crystal; case; functional; remark; Φ_bare [eV]
clean copper (111) surface; ordered monolayer of the sulfonic acid C10H5F17O3S (R-SO3H → RSO3* + ½ H2, R = 1H,1H,2H,2H-perfluorodecyl), Γ = 2.6 molecules nm⁻², 1/cell; optB88-vdW on rev-vdW-DF2 geometries; "not checked against measurements; noisy by about 0.05 eV"; 5.09
bare Ta(110); ordered monolayer of the thiol C6H6S (R-SH → RS* + ½ H2, R = phenyl), 3.72 molecules per nm², 2 per cell; rev-vdW-DF2; not checked against measurements; 5.00
clean molybdenum (110) surface; ordered monolayer of the carboxylic acid C13H26O2 (R-COOH → RCOO* + ½ H2, R = dodecyl), Γ = 4.09 molecules nm⁻², 2/cell; BEEF-vdW on rev-vdW-DF2 geometries; not checked against measurements; 4.80
bare Ag(111); ordered monolayer of the thiol C12H26S (R-SH → RS* + ½ H2, R = dodecyl), 3.97 molecules per nm², 2 per cell; rev-vdW-DF2; not checked against measurements; 4.80
bare W(110); ordered monolayer of the phosphonic acid C12H27O3P (R-PO(OH)2 → RPO3H* + ½ H2, R = dodecyl), 4.04 molecules per nm², 2 per cell; optB88-vdW on rev-vdW-DF2 geometries; "not checked against measurements; noisy by about 0.05 eV"; 5.07
clean cobalt (0001) surface; ordered monolayer of the thiol C11H24OS (R-SH → RS* + ½ H2, R = 11-hydroxyundecyl), Γ = 4.76 molecules nm⁻², 1/cell; optB88-vdW on rev-vdW-DF2 geometries; "not checked against measurements; noisy by about 0.05 eV"; 5.24
bare TiN(100); ordered monolayer of the sulfonic acid C12H26O3S (R-SO3H → RSO3* + ½ H2, R = dodecyl), 3.74 molecules per nm², 1 per cell; optB88-vdW on rev-vdW-DF2 geometries; "not checked against measurements; noisy by about 0.05 eV"; 3.20
bare Ir(111); ordered monolayer of the thiol C18H38S (R-SH → RS* + ½ H2, R = octadecyl), 4.49 molecules per nm², 2 per cell; r2SCAN+rVV10 on rev-vdW-DF2 geometries; not checked against measurements; 5.64
clean gold (111) surface; ordered monolayer of the thiol C10H5F17S (R-SH → RS* + ½ H2, R = 1H,1H,2H,2H-perfluorodecyl), Γ = 3.43 molecules nm⁻², 1/cell; optB88-vdW on rev-vdW-DF2 geometries; "not checked against measurements; noisy by about 0.05 eV; without the herringbone reconstruction"; 5.49